{"formula": "hexagonal AlTaN₂", "sg": "#194", "xc": "DFT-r2SCAN", "E_form [eV atom⁻¹]": -1.4}
{"formula": "La6Cu16InAl6", "sg": "Fm-3m", "xc": "DFT-r2SCAN", "E_form [eV atom⁻¹]": -0.3}
{"formula": "orthorhombic dimagnesium titanate (Mg₂TiO₄)", "sg": "#62", "expt.": "Mg2TiO4 (Fd-3m): formation enthalpy -2165 kJ/mol, or -3.2056 eV/atom (298 K)", "xc": "DFT-r2SCAN", "E_form [eV atom⁻¹]": -3.1}
{"formula": "cubic WGe", "sg": "#198", "xc": "DFT-r2SCAN", "E_form [eV atom⁻¹]": 0.2}
{"formula": "tetragonal CaY₄Sb₄Te", "sg": "#87", "xc": "DFT-r2SCAN", "E_form [eV atom⁻¹]": -1.5}
{"formula": "Ni11Mn3O16", "sg": "C2/m", "xc": "r2SCAN+U", "E_form [eV atom⁻¹]": -1.4}
{"formula": "monoclinic Cr₂SnF₈", "sg": "#13", "xc": "DFT-r2SCAN", "E_form [eV atom⁻¹]": -2.9}
{"formula": "TaRhPt", "sg": "Pnma", "xc": "DFT-r2SCAN", "E_form [eV atom⁻¹]": -0.7}
{"formula": "monoclinic AcCu₇W₈O₃₂", "sg": "#5", "xc": "r2SCAN+U", "E_form [eV atom⁻¹]": -1.9}
{"formula": "CdInAsTe", "sg": "Pmc21", "xc": "r2SCAN+rVV10", "E_form [eV atom⁻¹]": -0.4}
{"formula": "tetragonal YCo₂Si₂", "sg": "#139", "xc": "DFT-r2SCAN", "E_form [eV atom⁻¹]": -0.8}
{"formula": "tetragonal Ta₃W₂PdSb", "sg": "#139", "xc": "DFT-r2SCAN", "E_form [eV atom⁻¹]": -0.1}
{"formula": "ScGe2", "sg": "Cmcm", "xc": "DFT (LDA)", "E_form [eV atom⁻¹]": -0.7}
{"formula": "tetragonal Ag₅AlTe₄", "sg": "#111", "xc": "r2SCAN+rVV10", "E_form [eV atom⁻¹]": -0.1}
{"formula": "Ti12Ta8PdPt2Au9C16", "sg": "P-3m1", "xc": "DFT-r2SCAN", "E_form [eV atom⁻¹]": -0.7}
{"formula": "hexagonal Li₂YPt₃", "sg": "#191", "xc": "DFT-r2SCAN", "E_form [eV atom⁻¹]": -0.8}
{"formula": "orthorhombic NaNd₁₂Te₁₄", "sg": "#25", "xc": "r2SCAN+rVV10", "E_form [eV atom⁻¹]": -1.7}
{"formula": "orthorhombic Ni₈Cu₃Ga₄Ge₂Si₂", "sg": "#38", "xc": "DFT-r2SCAN", "E_form [eV atom⁻¹]": -0.2}
{"formula": "cubic RuZn₃", "sg": "#221", "xc": "DFT-r2SCAN", "E_form [eV atom⁻¹]": -0.2}
{"formula": "monoclinic Sn₃O₂F₂", "sg": "#11", "xc": "r2SCAN+rVV10", "E_form [eV atom⁻¹]": -1.8}
{"formula": "Nb3S4", "sg": "P63/m", "xc": "r2SCAN+rVV10", "E_form [eV atom⁻¹]": -1.3}
{"formula": "BeGa4P4Se", "sg": "Pmn21", "xc": "DFT-r2SCAN", "E_form [eV atom⁻¹]": -0.6}
{"formula": "ZnAuF7", "sg": "Pmma", "xc": "r2SCAN+rVV10", "E_form [eV atom⁻¹]": -1.5}
{"formula": "Ni8Ir", "sg": "I4/mmm", "xc": "DFT-r2SCAN", "E_form [eV atom⁻¹]": 0.0}
{"formula": "monoclinic TlScSiS₄", "sg": "#12", "xc": "DFT-r2SCAN", "E_form [eV atom⁻¹]": -1.2}
{"formula": "tetragonal TaGa₂Al", "sg": "#119", "xc": "DFT-r2SCAN", "E_form [eV atom⁻¹]": -0.3}
{"formula": "tetragonal Pb₉TiO₁₁", "sg": "#75", "xc": "r2SCAN+rVV10", "E_form [eV atom⁻¹]": -1.5}
{"formula": "CuB2O4", "sg": "I-42d", "xc": "DFT-r2SCAN", "E_form [eV atom⁻¹]": -2.1}
{"formula": "TaNiP", "sg": "Pnma", "xc": "DFT-r2SCAN", "E_form [eV atom⁻¹]": -0.8}
{"formula": "orthorhombic Cd₂Al₄S₇", "sg": "#35", "xc": "r2SCAN+rVV10", "E_form [eV atom⁻¹]": -1.1}
{"formula": "CaCdFeGaO5", "sg": "P212121", "xc": "DFT-r2SCAN", "E_form [eV atom⁻¹]": -2.1}
{"formula": "monoclinic MnIn₁₇Ga₁₈As₃₅Se", "sg": "#6", "xc": "r2SCAN+rVV10", "E_form [eV atom⁻¹]": -0.4}